Calculated properties

PBEsol run on ordered Mg₀.₇₅Zn₀.₂₅Se (space group P-43m) finished: electron effective mass m* = 0.16 m0
AM05 run on tetragonal GeS₂ (space group I-42d) finished: electron effective mass m* = 0.85 m0
PBEsol run on calcite (CaCO₃), [0001] axis strained uniaxially by +3% (remark: doubtful) finished: electron effective mass m* = 1.74 m0
WC run on Cs₄HF₃ (space group Pm-3m) finished: electron effective mass m* = 0.64 m0